[DFT (PBEsol)] C54 TiSi2 [Fddd], (001) surface, 6.4 Å film: average nearest-neighbor distance = 2.534 Å, slab thickness d between the centres of the outermost atoms = 4.307 Å, shortest interatomic distance = 2.517 Å
[DFT (PBE)] SnGeTe3Se, sheet: average nearest-neighbor distance = 2.770 Å, height difference Δz between the highest and lowest atoms = 3.643 Å, a = 3.940 Å, unit cell dimension b = 6.775 Å, mean separation ⟨d⟩ between selenium and its 3 closest neighbors = 2.689 Å, mean separation ⟨d⟩ between tellurium and its 3 closest neighbors = 2.908 Å
[DFT (PBE)] Zr2Ti2NbN5 [C2/m], (100) surface, 9.1 Å film: average nearest-neighbor distance = 2.078 Å, slab thickness d between the centres of the outermost atoms = 7.781 Å, shortest interatomic distance = 1.996 Å
[PBE+D3(BJ)] TaMoSe4 [No. 8], sheet, 2 layers: average nearest-neighbor distance = 2.554 Å, height difference Δz between the highest and lowest atoms = 9.623 Å, average spacing between neighboring layers = 6.244 Å
[DFT (r2SCAN)] beta-manganese pyrovanadate (010) surface [No. 12], 4.3 Å film: average nearest-neighbor distance = 1.771 Å, slab thickness d between the centres of the outermost atoms = 2.914 Å, shortest interatomic distance = 1.698 Å
[DFT (PBE)] ZrTiN2O (010) surface [No. 9], 10.8 Å film: average nearest-neighbor distance = 1.969 Å, slab thickness d between the centres of the outermost atoms = 9.663 Å, shortest interatomic distance = 1.853 Å
[DFT (LDA)] antimony arsenide (11-20) surface [No. 160], 4.0 Å film: average nearest-neighbor distance = 2.673 Å, slab thickness d between the centres of the outermost atoms = 2.151 Å, shortest interatomic distance = 2.673 Å
[DFT (PBE)] TaSTe (001) surface [No. 216], 5.3 Å film: average nearest-neighbor distance = 2.540 Å, slab thickness d between the centres of the outermost atoms = 3.886 Å, shortest interatomic distance = 2.378 Å
[DFT (r2SCAN)] In2GaP2As [Imm2], (010) surface, 6.1 Å film: average nearest-neighbor distance = 2.455 Å, slab thickness d between the centres of the outermost atoms = 4.342 Å, shortest interatomic distance = 2.402 Å
[DFT (PBEsol)] β-platinum(II) iodide (001) surface [No. 14], 13.6 Å film: average nearest-neighbor distance = 2.598 Å, slab thickness d between the centres of the outermost atoms = 13.44 Å, shortest interatomic distance = 2.581 Å
[DFT (r2SCAN)] NbWTe3S, sheet: average nearest-neighbor distance = 2.596 Å, height difference Δz between the highest and lowest atoms = 3.907 Å, a = 7.057 Å, unit cell dimension b = 12.27 Å, mean nearest-neighbour (NN) separation for tungsten = 2.416 Å, mean nearest-neighbour (NN) separation for niobium = 2.426 Å
[DFT (PBE)] Hg2ZnSeTe2 (100) surface [No. 119], 9.0 Å film: average nearest-neighbor distance = 2.656 Å, slab thickness d between the centres of the outermost atoms = 7.208 Å, shortest interatomic distance = 2.625 Å